Task: estimate the DFT-r2SCAN result for the trigonal BaCa₂O₃(10-13) surface (P-3m1).
Answer: surface energy σ 0.65 J m⁻²